Simulation summary

Calculations on ordered Zr$_{0.5}$Ti$_{0.5}$Sb (space group P2$_{1}$) with r²SCAN yield a Fermi-level density of states g(E$_{F}$) in the presence of SOC of 0.49 per eV per atom.